First-principles data

V5Ge3 (space group I4/mcm), (411) surface by r2SCAN meta-GGA => surface energy per unit area 2.01 J/m2
β-Li3PO4 (space group Pmn21, no. 31) by r2SCAN meta-GGA => mass per unit volume 2.50 g/cm^3, signed distance to the hull of all other phases (positive above) -152 meV/atom, E_coh per atom 5.01 eV per atom [measured: density = 2.479 g/cm³ (lithiophosphate, calculated from lattice constants, X-ray cell)]
Sc4V23NiGe24 (space group C2) by DFT (PBEsol) => total magnetic moment per atom 0.00 μB per atom
Ag2HgSiSe4 (space group I-4) by HSE06+D3 => theoretical smallest direct gap 1.51 eV, bandgap calculated with spin–orbit coupling (SOC) 1.41 eV, mass per unit volume 6.37 g/cm^3, signed distance to the hull of all other phases (positive above) 18 meV/atom
Nb2WB2 (301) surface (space group P4/mbm, no. 127) by r2SCAN meta-GGA => work function Φ 4.19 eV
Li3Sr2Ge5 (110) surface (space group Ibam, no. 72) by r2SCAN meta-GGA => surface energy per unit area 0.66 J/m2
Mg2Sn3O8 (space group P63mc) by G0W0 from r2SCAN (with r2SCAN's spin-orbit coupling added) => theoretical lowest direct energy gap at the G0W0 level including spin–orbit interaction 4.70 eV, theoretical ΔE_g (direct minus fundamental, SOC-corrected G0W0) 0.00 eV
Sc8MgC5 (space group C2/m) by r2SCAN meta-GGA => shear modulus 60 GPa, elastic modulus 147 GPa